Calculated properties

Task: estimate the r2SCAN+rVV10 result for NaBiI4O12 (P21212, #18).
Answer: magnetic moment 0.00 μB per atom

Task: estimate the GGA-PBE result for AuAg2Pd (P4/mmm, #123).
Answer: magnetic moment 0.00 μB per atom